First-principles data

Al7BN8 (Cm), interstitial Zn, an ordered alloy by HSE06 hybrid DFT (remark: the guest may have taken a host atom's site) => nearest-neighbour distance dNN of Zn (neighbour: N), charge +1 1.93 Å
monoclinic YAl3N4 (Cm), Zn substitutional on Y, ordered phase of the alloy by r2SCAN meta-GGA => nearest-neighbour distance dNN of Zn (neighbour: N), charge +1 1.92 Å, displacement of Zn from the lattice site in charge state +1 0.49 Å
monoclinic ordered Ga0.125Al0.875N (Cm), Zn substitutional on Ga, ordered phase of the alloy by HSE06 hybrid DFT => nearest-neighbour distance dNN of Zn (neighbour: N), charge +1 1.91 Å, displacement of Zn from the lattice site in charge state +1 0.11 Å, nearest-neighbour distance dNN of Zn (neighbour: N), charge 0 1.97 Å, displacement of Zn from the lattice site in charge state 0 0.10 Å, nearest-neighbour distance dNN of Zn (neighbour: N), charge -1 2.02 Å, displacement of Zn from the lattice site in charge state -1 0.01 Å
wurtzite InN (P6_3mc), Zn at an interstitial site by r2SCAN meta-GGA => nearest-neighbour distance dNN of Zn (neighbour: N), charge +2 2.03 Å
β-Si3N4 (P6_3/m), Zn substitutional on Si by DD-RSH-CAM (remark: this charge state isn't settled) => nearest-neighbour distance dNN of Zn (neighbour: N), charge +2 1.89 Å, displacement of Zn from the lattice site in charge state +2 0.06 Å, nearest-neighbour distance dNN of Zn (neighbour: N), charge +1 1.88 Å, displacement of Zn from the lattice site in charge state +1 0.08 Å, nearest-neighbour distance dNN of Zn (neighbour: N), charge 0 1.89 Å, displacement of Zn from the lattice site in charge state 0 0.11 Å
InAl7N8 (Cm), Zn on Al's site, an ordered alloy, on the 4b site with 4 N neighbours at a mean 1.90 Å by HSE06 hybrid DFT => nearest-neighbour distance dNN of Zn (neighbour: N), charge 0 2.02 Å, displacement of Zn from the lattice site in charge state 0 0.07 Å, nearest-neighbour distance dNN of Zn (neighbour: N), charge -1 2.02 Å, displacement of Zn from the lattice site in charge state -1 0.02 Å